First-principles data

According to r2SCAN meta-GGA, Ba₃CaMoO₇ in P2₁ has a calculated Kane parameter E_p for the transition across the lowest direct bandgap of 0.00 eV.
According to r²SCAN+rVV10, Ga₂Se₂S in Cc has a calculated Kane parameter E_p for the transition across the lowest direct bandgap of 2.99 eV and a calculated absorption onset offset E_onset − E_g of 0.11 eV.
At the r2SCAN meta-GGA level, K₂NaCu₃As₂ in R3m (gap: HSE06, wavelength: 589, thickness: 500) shows a calculated Kane parameter E_p for the transition across the lowest direct bandgap of 2.80 eV.
At the r²SCAN+rVV10 level, SrP in P6̄2m shows a calculated Kane parameter E_p for the transition across the lowest direct bandgap of 0.20 eV and a calculated absorption onset offset E_onset − E_g of 0.72 eV.